compound  system  method  remark  stable charge with the Fermi level at the VBM of amorphous InGa3Zn2O8 [e]  stable charge with the Fermi level at the CBM of amorphous InGa3Zn2O8 [e]
Si on Ga's site with added H near the interface of amorphous Al2O3 on amorphous InGa3Zn2O8  2.0 Å into the amorphous InGa3Zn2O8 from interface 1  TASK  one site in one model; shallow levels aren't counted; the passivant doesn't stay bonded at the defect; includes a wider rearrangement of the stack; its depth differs with its charge  2  0.00